Simulation summary

According to r2SCAN, monoclinic LiTi<sub>2</sub>PbO<sub>6</sub> [C2/c, No. 15] has a mean distance from the Li site to its 4 nearest neighbours of 2.017 Å.

At the PBEsol level, monoclinic LiCdAlTe<sub>3</sub> [Cm, No. 8] shows a mean distance from the Li site to its 4 nearest neighbours of 2.710 Å.

According to HSE06, monoclinic LiAg<sub>3</sub>Cd<sub>2</sub>Ge<sub>2</sub>S<sub>4</sub>Se<sub>4</sub> [C2, No. 5] has a mean distance from the Li site to its 4 nearest neighbours of 2.505 Å.

According to PBEsol, Li2Ga2S3Te [C2] has a mean distance from the Li site to its 4 nearest neighbours of 2.507 Å.